Within GGA-PBEsol, Ag4BC in P4/mmm is found to have a heat of formation of 1.11 eV atom⁻¹. Within GGA-PBEsol, zirconium titanium carbide (ZrTiC2) in P-3m1, No. 164 is found to have a heat of formation of -0.78 eV atom⁻¹. LaAgW2O8 in I-4 was studied in GGA-PBEsol, where its heat of formation equals -2.28 eV atom⁻¹. GeSi5 in I-4m2, No. 119 was studied in HSE06 hybrid DFT (remark: doubtful: it includes the strain energy of another functional's geometry), where its heat of formation equals 0.01 eV atom⁻¹. LaNiGa in C2/m was studied in GGA-PBEsol, where its heat of formation equals -0.54 eV atom⁻¹. Within AM05, gold aluminum selenide (AuAlSe2) in R-3m, No. 166 is found to have a heat of formation of -0.45 eV atom⁻¹. KLi4CuO2Se in P4/mmm was studied in r2SCAN meta-GGA, where its heat of formation equals -1.35 eV atom⁻¹. the Au-In-Ag compound Au2In3Ag in P-4m2, No. 115 was studied in HSE06 hybrid DFT, where its heat of formation equals -0.18 eV atom⁻¹.